According to HSE06, F(i) in baddeleyite (ZrO2) (remark: the guest may have taken a host atom's site) has a d_min(F–Zr), q = +3 of 2.20 Å and a d_min(F–Zr), q = +1 of 2.18 Å.